1. Sn2Mn3Li3 in Pn-3m, no. 224, (110)-oriented surface: r2SCAN surface energy 0.9 J/m2
2. marcasite LiO2: r2SCAN largest atomic magnetic moment 0.27 μ_B, magnetic polarization J 0.00 T, E(lowest non-FM order) − E(FM) -19 meV per magnetic atom